First-principles data

## SrGeN2 (110) surface [I-42d], 6.0 Å film
HSE06 hybrid DFT results
ionization energy: 4.49 eV

## InGaSeTe [R3m], neutral In vacancy (next to 1 Ga and 3 Te), 32-atom cell
MS0 results
remark: doubtful: the moment doesn't fit the electron count, so bands are partly filled on this k-mesh
M_tot per cell: 0.688 μB
highest spin magnetic moment among all atomic sites: 0.131 μB

## SrLaY2Co [P2/m], Sc dopant on a La site, 1 in 6
r2SCAN+SOC results
DOS within ~0.4 eV of EF: 1.085 states/eV per atom

## WNiAl2 [Fm-3m], Zn dopant on a Ni site, 1 in 8
TM results
DOS within ~0.4 eV of EF: 0.748 states/eV per atom